First-principles data

Compound & Space group & Case & Method & Result & lab value \\
\hline
CuAlTiSe4 & No. 82 & - & DFT (PBEsol) & extinction coefficient at 193 nm 1.386 & - \\
TiCoPtZn & No. 216 & same cell size and shape as TiCoNiZn & DFT (PBEsol) & largest spin moment on one atom 0.703 μB & - \\
Y4N2STe2 & No. 12 & uniaxially strained by -1.6% along [001] & r2SCAN meta-GGA & volume 24.1 Å³ per atom & - \\
Mo2C & No. 62 & - & PET-OMat-S (machine-learned potential) & formation energy -0.16 eV per atom & Mo2C (hexagonal, P63/mmc): formation enthalpy = -11 kcal/mol \\